## Ga3N2P in P3m1, No. 156, Si dopant on a Ga site (Si_Ga) (next to 1 N), on 1 of 12 sublattice sites
BEEF-vdW results
remark: doubtful: it includes the strain energy of another functional's geometry
energy of substitution: -0.28 eV